DFT results

* K3FeS3 [P21/c]: r²SCAN+rVV10 shifted to the HSE06 gap refractive index in the long-wavelength limit 2.01, high-frequency dielectric constant ε$_{∞}$ 4.03, optical constant n at 589 nm 2.15, Δn(λ → ∞) 0.090, birefringence at a wavelength of 589 nm 0.133, Abbe no. 7.4
* FrBi(CO3)2 [C2/c]: r²SCAN shifted to the HSE06 gap+SOC refractive index in the long-wavelength limit 1.78, high-frequency dielectric constant ε$_{∞}$ 3.18, optical constant n at 589 nm 1.82, Δn(λ → ∞) 0.090, birefringence at a wavelength of 589 nm 0.095, Abbe no. 34
* C17H17N3O [P21]: r²SCAN+rVV10 shifted to the HSE06 gap refractive index in the long-wavelength limit 1.78, high-frequency dielectric constant ε$_{∞}$ 3.17, optical constant n at 589 nm 1.83, Δn(λ → ∞) 0.237, birefringence at a wavelength of 589 nm 0.273, Abbe no. 22
* C16H12O10 [P-1]: r²SCAN+rVV10 shifted to the HSE06 gap refractive index in the long-wavelength limit 1.79, high-frequency dielectric constant ε$_{∞}$ 3.19, optical constant n at 589 nm 1.85, Δn(λ → ∞) 0.368, birefringence at a wavelength of 589 nm 0.414, Abbe no. 17
* barium titanium tantalum oxide Ba$_{3}$Ti$_{4}$Ta$_{4}$O$_{21}$ [C2/c, #15]: r²SCAN shifted to the HSE06 gap refractive index in the long-wavelength limit 2.16, high-frequency dielectric constant ε$_{∞}$ 4.65, optical constant n at 589 nm 2.22, Δn(λ → ∞) 0.026, birefringence at a wavelength of 589 nm 0.027, Abbe no. 24
* thallium neptunium hafnium sulfide Tl$_{2}$Np$_{2}$HfS$_{6}$ [C2/m, #12]: r²SCAN+rVV10 shifted to the HSE06 gap refractive index in the long-wavelength limit 2.70, high-frequency dielectric constant ε$_{∞}$ 7.30, optical constant n at 589 nm 3.61, Δn(λ → ∞) 0.331, birefringence at a wavelength of 589 nm 1.458, optical absorption edge at 1 μm⁻¹ (direct transitions only) 1.99 eV
* zinc indium telluride Zn$_{3}$In$_{2}$Te$_{6}$ [R3, #146]: r²SCAN shifted to the HSE06 gap+SOC refractive index in the long-wavelength limit 2.88, high-frequency dielectric constant ε$_{∞}$ 8.30, optical constant n at 589 nm 3.32, Δn(λ → ∞) 0.018, birefringence at a wavelength of 589 nm 0.075, optical absorption edge at 1 μm⁻¹ (direct transitions only) 1.43 eV
* C$_{10}$H$_{24}$GaN$_{3}$ [P$\bar{1}$, #2]: r²SCAN+rVV10 shifted to the HSE06 gap refractive index in the long-wavelength limit 1.62, high-frequency dielectric constant ε$_{∞}$ 2.64, optical constant n at 589 nm 1.64, Δn(λ → ∞) 0.020, birefringence at a wavelength of 589 nm 0.021, Abbe no. 55
* thallium manganese indium oxide TlMnIn$_{2}$O$_{6}$ [P1, #1]: r²SCAN+U shifted to the HSE06 gap refractive index in the long-wavelength limit 2.24, high-frequency dielectric constant ε$_{∞}$ 5.00, optical constant n at 589 nm 2.39, Δn(λ → ∞) 0.113, birefringence at a wavelength of 589 nm 0.131, optical absorption edge at 1 μm⁻¹ (direct transitions only) 2.44 eV
* cesium thallium ruthenium chloride CsTlRuCl$_{6}$ [P312, #149]: r²SCAN+rVV10 shifted to the HSE06 gap refractive index in the long-wavelength limit 2.50, high-frequency dielectric constant ε$_{∞}$ 6.25, Δn(λ → ∞) 0.929, birefringence at a wavelength of 589 nm 1.826, optical absorption edge at 1 μm⁻¹ (direct transitions only) 1.45 eV, computed onset–gap separation (E$_{onset}$ − E$_{gap}$) 0.13 eV
* KCaPrCl6 [P-31c]: r²SCAN+rVV10 shifted to the HSE06 gap refractive index in the long-wavelength limit 1.65, high-frequency dielectric constant ε$_{∞}$ 2.71, optical constant n at 589 nm 1.67, Δn(λ → ∞) 0.024, birefringence at a wavelength of 589 nm 0.026, Abbe no. 41
* Fr2AgBiBr6 [Fm-3m]: r²SCAN+rVV10 shifted to the HSE06 gap refractive index in the long-wavelength limit 2.17, high-frequency dielectric constant ε$_{∞}$ 4.70, optical constant n at 589 nm 2.34, optical absorption edge at 1 μm⁻¹ (direct transitions only) 3.20 eV, computed onset–gap separation (E$_{onset}$ − E$_{gap}$) 1.11 eV, optical absorption edge at 10 μm⁻¹ (direct transitions only) 3.20 eV
* Fr2AuOH [P21/m]: r²SCAN+rVV10 shifted to the HSE06 gap refractive index in the long-wavelength limit 2.06, high-frequency dielectric constant ε$_{∞}$ 4.25, optical constant n at 589 nm 2.20, Δn(λ → ∞) 0.036, birefringence at a wavelength of 589 nm 0.059, Abbe no. 8.9
* Li$_{2}$NH (dilithium imide) [Pnma, #62]: r²SCAN shifted to the HSE06 gap refractive index in the long-wavelength limit 1.82, high-frequency dielectric constant ε$_{∞}$ 3.31, optical constant n at 589 nm 1.87, Δn(λ → ∞) 0.076, birefringence at a wavelength of 589 nm 0.070, Abbe no. 24
* NpF5 [I4/m]: r²SCAN+rVV10 shifted to the HSE06 gap refractive index in the long-wavelength limit 1.62, high-frequency dielectric constant ε$_{∞}$ 2.63, optical constant n at 589 nm 1.64, Δn(λ → ∞) 0.138, birefringence at a wavelength of 589 nm 0.144, Abbe no. 50
* Ca$_{5}$GeBi$_{2}$ [Pnma, #62]: r²SCAN shifted to the HSE06 gap+SOC refractive index in the long-wavelength limit 3.58, high-frequency dielectric constant ε$_{∞}$ 12.8, optical constant n at 589 nm 4.06, Δn(λ → ∞) 0.061, birefringence at a wavelength of 589 nm 0.304, optical absorption edge at 1 μm⁻¹ (direct transitions only) 0.71 eV
* Zn2PdO4 [Imma]: r²SCAN shifted to the HSE06 gap refractive index in the long-wavelength limit 2.42, high-frequency dielectric constant ε$_{∞}$ 5.85, optical constant n at 589 nm 2.61, Δn(λ → ∞) 0.119, birefringence at a wavelength of 589 nm 0.126, optical absorption edge at 1 μm⁻¹ (direct transitions only) 2.50 eV
* rubidium indium tin bromide RbInSnBr$_{6}$ [P312, #149]: r²SCAN+rVV10 shifted to the HSE06 gap refractive index in the long-wavelength limit 1.92, high-frequency dielectric constant ε$_{∞}$ 3.69, optical constant n at 589 nm 2.00, Δn(λ → ∞) 0.049, birefringence at a wavelength of 589 nm 0.057, Abbe no. 17
* potassium manganese chromium fluoride KMnCrF$_{6}$ [P$\bar{3}$1c, #163]: r²SCAN+U shifted to the HSE06 gap refractive index in the long-wavelength limit 1.44, high-frequency dielectric constant ε$_{∞}$ 2.07, optical constant n at 589 nm 1.45, Δn(λ → ∞) 0.025, birefringence at a wavelength of 589 nm 0.027, Abbe no. 65
* Ba3Ga10GeO20 [C2/m]: r²SCAN shifted to the HSE06 gap refractive index in the long-wavelength limit 1.80, high-frequency dielectric constant ε$_{∞}$ 3.23, optical constant n at 589 nm 1.82, Δn(λ → ∞) 0.021, birefringence at a wavelength of 589 nm 0.022, Abbe no. 45
* C$_{6}$H$_{14}$ClGdN$_{10}$O$_{7}$ [P$\bar{1}$, #2]: r²SCAN+rVV10 shifted to the HSE06 gap refractive index in the long-wavelength limit 1.66, high-frequency dielectric constant ε$_{∞}$ 2.75, optical constant n at 589 nm 1.68, Δn(λ → ∞) 0.155, birefringence at a wavelength of 589 nm 0.163, Abbe no. 47
* cesium lithium iridium fluoride Cs$_{2}$LiIrF$_{6}$ [Fm$\bar{3}$m, #225]: r²SCAN shifted to the HSE06 gap refractive index in the long-wavelength limit 1.62, high-frequency dielectric constant ε$_{∞}$ 2.62, optical constant n at 589 nm 1.63, Abbe no. 73, optical absorption edge at 1 μm⁻¹ (direct transitions only) 4.63 eV, computed onset–gap separation (E$_{onset}$ − E$_{gap}$) 0.23 eV
* KIBrF [R3m, #160]: r²SCAN+rVV10 shifted to the HSE06 gap refractive index in the long-wavelength limit 1.77, high-frequency dielectric constant ε$_{∞}$ 3.15, optical constant n at 589 nm 1.83, Δn(λ → ∞) 0.533, birefringence at a wavelength of 589 nm 0.607, optical absorption edge at 1 μm⁻¹ (direct transitions only) 3.50 eV
* SrHf2F10 [C2/c]: r²SCAN shifted to the HSE06 gap refractive index in the long-wavelength limit 1.49, high-frequency dielectric constant ε$_{∞}$ 2.23, optical constant n at 589 nm 1.50, Δn(λ → ∞) 0.014, birefringence at a wavelength of 589 nm 0.015, Abbe no. 95